Calculated properties

orthorhombic zirconia (Pca2_1), +2% (100) biaxial strain, out-of-plane dimension fixed by PBEsol => minimum optical phonon frequency ω_min at the Γ point (imaginary modes negative) 115.4 1/cm, relative permittivity εr (electronic contribution, averaged over directions) 5.534, directionally averaged long-wavelength refractive index 2.353; vs lab value: unstrained ZrO2 (phase not stated): electronic permittivity = 4.8 (from refractive index squared), refractive index = 2.1 (at 633 nm)
Al2PSb (Ima2) by RPBE (remark: doubtful: it includes the strain energy of another functional's geometry) => energy relative to the ordered P-4m2 structure 6.837 meV/atom
orthorhombic ZnMgCl4 (Cmmm) by PBE => formation energy from the elements -1.44 eV per atom
L-antimony(III) oxyfluoride by PBE+D3(BJ) => minimum optical phonon frequency ω_min at the Γ point (imaginary modes negative) 38.99 1/cm, relative permittivity εr (electronic contribution, averaged over directions) 4.179, directionally averaged long-wavelength refractive index 2.044